Task: estimate the SevenNet-0 (machine-learned potential) result for TaNb₂Mo₂W₆ (Cm, No. 8) (-1% biaxial strain in the (100) plane).
Answer: energy relative to the unstrained cell 2.279 meV/atom and mean in-plane stress, positive in tension -2.168 GPa

Task: estimate the r2SCAN result for La₄Y₃AlO₁₂ (P1̄, No. 2) (+2.4% biaxial strain in the (100) plane).
Answer: energy relative to the unstrained cell 10.46 meV/atom and mean in-plane stress, positive in tension 4.993 GPa

Task: estimate the SevenNet-l3i5 (machine-learned potential) result for Ni₆Pd₂Sn₃Sb (Pmm2, No. 25) (+1% uniaxial strain along [001]).
Answer: energy relative to the unstrained cell 0.574 meV/atom and uniaxial stress, positive in tension 1.134 GPa

Task: estimate the r2SCAN result for cubic LaAlO3 (Pm-3m) (+2% biaxial strain in the (001) plane, other dimensions held).
Answer: energy relative to the unstrained cell 12.23 meV/atom and mean in-plane stress, positive in tension 9.001 GPa

Q: What does PBEsol give for YCu₂Sn₂ (P4/nmm, No. 129) (+2% biaxial strain in the (001) plane, other dimensions held)?
A: The energy relative to the unstrained cell is 9.318 meV/atom and the mean in-plane stress, positive in tension is 3.551 GPa.

Task: estimate the PBEsol result for KNaBeGeCl6 (R3) (-2% biaxial strain in the (0001) plane).
Answer: energy relative to the unstrained cell 1.788 meV/atom, mean in-plane stress, positive in tension -0.439 GPa and hole mass (harmonic mean over directions) 3.515 m_e

Q: What does LDA give for YMnFeGe₂ (I4̄m2, No. 119) (-0.75% biaxial strain in the (001) plane)?
A: The energy relative to the unstrained cell is 1.338 meV/atom and the mean in-plane stress, positive in tension is -1.676 GPa.

Q: What does PBEsol give for Ca₃ScAu₄ (P4/mmm, No. 123) (-4.5% biaxial strain in the (001) plane, other dimensions held) (remark: doubtful)?
A: The energy relative to the unstrained cell is 45.94 meV/atom.